First-principles data

formula; case; method; remark; initial-state Ga 1s binding-energy shift (relative to its element's mean in the defect-free film) [eV]; initial-state Ga 1s binding-energy shift (relative to the same atom without the defect) [eV]
amorphous Ga-Zn oxide (Ga:Zn = 5:1); "Ga atom (bonded to 5 O; 3.03 Å from the defect) at interstitial H (charge -1; as H on metal; nearest metals Ga at 1.5 Å, Zn at 2.0 Å, Ga at 3.0 Å, Ga at 3.3 Å and Ga at 3.3 Å)"; r2SCAN; "not checked against measurements; a learned potential made the glass; usually not the lowest form at this charge; includes a lasting rearrangement of the glass; without the cell's charged background, about 0.2 eV higher per unit of positive charge; with the core hole its sign may differ"; -0.49; -0.19